RPBE ΔSCF on r²SCAN+rVV10 geometries predicts that a C atom (bonded to 3 H and Al) of intact adsorbed AlHMe2 on clean Mo(110) (surface concentration Γ = 0.89 nm⁻²) (remark: its lab check passed, but had no case like this; partly dissociated, with a bond stretched by over 18%; at best metastable, as a reacted form is lower) has a core-level C 1s binding energy (from the Fermi level, calibrated to one measured line) of 283.56 eV. r2SCAN gives ZnO with 8.33% cation-site Ga doping compensated by 4.17% cation-site vacancies in the layered-hexagonal (h-BN-type) phase, layers held planar (stress-free, Zn42Ga4O48 SQS supercell, one configuration) a lattice constant a of 3.415 Å and a lattice constant c of 4.444 Å. r²SCAN+rVV10 on r²SCAN geometries predicts that the recoil ejection of SiI from the surface of I-modified (100) Si (2×1 reconstruction, starting termination of one H per dimer atom, 1.7 I-for-H substitutions per nm²) (SiI recoiling as a unit along the outward normal, bound to the surface by 3 Si–Si bonds, its Si initially 2.28 Å below the uppermost atom, 1.18 nm² supercell at 0 K) (remark: the same calculation in r2SCAN missed its lab check on differences between elements' cohesive energies) has a frozen-atom removal energy (to take neutral SiI far away with every atom frozen) of 6.70 eV. LAK on r²SCAN geometries predicts that an O atom (bonded to 1 In and 3 Zn; 3.96 Å from the defect) at interstitial H (charge +1; as a hydroxyl; nearest metals Zn at 2.4 Å, Zn at 2.5 Å, Zn at 2.6 Å, In at 2.7 Å and Zn at 3.0 Å) in amorphous InZnO_x (In/Zn = 1/2) (remark: such values missed their lab check; a learned potential made the glass) has a quadrupole coupling C_Q of ¹⁷O of 2.51 MHz. HSE06-D3(BJ)//r²SCAN+rVV10 predicts that the ligand transfer F* + SnCl4 → Cl* + SnFCl3, which hands Cl to a top Hf atom (originally bonded to 5 F and 3 O) on fluorinated monoclinic HfO2(-111), with 18.3 F per nm² (1.31 nm² cell) (remark: not checked against measurements; the starting site has a lower form; the surface is metastable, as it has a lower form) has an adsorption energy before reaction (negative if bound) of -0.69 eV, a reaction energy (from the separated reactants to the separated products) of 0.71 eV, a reaction energy (from the separated reactants to the adsorbed products, before desorption) of -0.64 eV and a desorption energy of the gaseous product of 1.34 eV. RPBE predicts that Mo5Si3 (I4/mcm) (W5Si3-type crystal, [001] tensile test, cell otherwise free to relax) (remark: not checked against measurements; in r2SCAN an instability sets in before the peak) has an engineering tensile strain at the peak stress of 37.5 %. HSE06 gives the Ge–Li complex (Ge_{Al}–Li_{Al}) in 2H-AlN (charge 0, spin 1/2, about Cs symmetry, nucleus: Al with 4 N at 1.87 to 1.90 Å, 1.89 Å from the atom with the most spin) a quadrupole coupling eQVzz/h of ²⁷Al of 4.57 MHz, a field-gradient asymmetry η of 0.19, a net spin on the atom (in its Voronoi cell) of -0.001 electrons, a net s spin on the atom (in its PAW sphere) of -0.003 electrons, a net p spin on the atom (in its PAW sphere) of -0.005 electrons and a net d spin on the atom (in its PAW sphere) of 0.004 electrons. r2SCAN gives a single Ir interstitial in silicon-rich amorphous SiN:H with 13% H content (charge state 0, averaged over cells) (remark: not checked against measurements; the glass is a bond-switching model; a lower path may be missing) a barrier to migrate 10 Å from its lowest site of 4.24 eV. rev-vdW-DF2 on r²SCAN+rVV10 geometries gives one NO molecule in a-SiO2 (1 OH per 6 Si, Si36O75H6 supercell) (remark: not checked against measurements; the glass is a bond-switching model; the search can miss sites where the gas takes an electron or reacts; in some cells the top is approximate, as no saddle converged, or what the saddle joins is unconfirmed) a barrier to permeation (highest point of the easiest path through the glass, relative to the free gas, median over 5 cells) of 0.52 eV and a barrier to diffusion (highest point of the easiest path through the glass, relative to the lowest site, median over 5 cells) of 0.80 eV. ωB97M-V//ωB97X-D3(BJ) predicts that cleavage of free Cr(CO)5(PF3)⁺ into Cr(CO)4(PF3) and CO with the charge remaining on Cr(CO)4(PF3) (remark: not checked against measurements; far from the other functionals; the double hybrid and the other functionals disagree; a ground state's spin is unsure) has a dissociation energy at 0 K of 1.40 eV. PBEsol on HSE06 geometries predicts that an O vacancy (charge +2; 0.5 Å into the amorphous Al2O3 from the interface; nearest its centre are O at 1.6 Å, Al at 1.8 Å and O at 2.1 Å) in a stack of amorphous Al2O3 on an amorphous SiO2 substrate (remark: atoms' shifts narrowly missed their lab check; one small model of the interface; includes a wider rearrangement of the stack) has an initial-state O 1s binding-energy shift caused by the defect (one atom 3.5 Å from the defect's centre, the lower in value of 2 sorts there) of 0.63 eV, an initial-state O 1s binding-energy shift caused by the defect (one atom 3.5 Å from the defect's centre, the higher in value of 2 sorts there) of 0.96 eV, an initial-state Al 2p binding-energy shift caused by the defect (one atom 3.7 Å from the defect's centre, the lower in value of 2 sorts there) of 0.02 eV, an initial-state Al 2p binding-energy shift caused by the defect (one atom 3.7 Å from the defect's centre, the higher in value of 2 sorts there) of 1.16 eV and an initial-state O 1s binding-energy shift caused by the defect (one atom 3.7 Å from the defect's centre) of -0.19 eV. G₀W₀@r²SCAN + r²SCAN relaxation energies predicts that a Sn-for-Zn substitution (Sn_{Zn}) in ordered ZnSe0.25S0.75 (P-43m) (ordered alloy) (remark: a charge may not be stable; the host's gap may be too narrow; not converged with the cell's size; not checked against measurements) has a transition level above valence band (+2/+1) of 1.58 eV and a transition level above valence band (+1/0) of 1.69 eV.